Task: estimate the rev-vdW-DF2 result for N-terminated ε-TaN(10-11) with subsurface interstitial F (F coverage 4.8 atoms/nm² (4 per cell), most weakly bound atom at its most stable subsurface site within 2.15 Å of the surface, the rest staying adsorbed) (remark: metastable, as a structure with a displaced host atom lies lower).
Answer: lowest of the three vibrational frequencies of F (host atoms fixed) 501 cm^-1, ν_mid(F) (middle of 3 modes, fixed host) 521 cm^-1 and largest of the three fluorine vibration frequencies in the rigid-lattice approximation 557 cm^-1

Task: estimate the rev-vdW-DF2 result for F/NiAl(100) (Al-terminated surface) (most favorable site of the most weakly adsorbed atom at a surface coverage of 4.5 F atoms per nm² (3 per supercell), the rest left on the surface) (remark: metastable, as a structure with another adatom moved lies lower).
Answer: lowest of the three vibrational frequencies of F (host atoms fixed) 148 cm^-1, ν_mid(F) (middle of 3 modes, fixed host) 200 cm^-1 and largest of the three fluorine vibration frequencies in the rigid-lattice approximation 381 cm^-1

Q: What does rev-vdW-DF2 give for subsurface interstitial F under the Co/Si-terminated CoSi2(110) surface (1.2 F atoms/nm², most stable site 2.15 to 4.3 Å deep)?
A: The lowest of the three vibrational frequencies of F (host atoms fixed) is 144 cm^-1, the ν_mid(F) (middle of 3 modes, fixed host) is 329 cm^-1 and the largest of the three fluorine vibration frequencies in the rigid-lattice approximation is 490 cm^-1.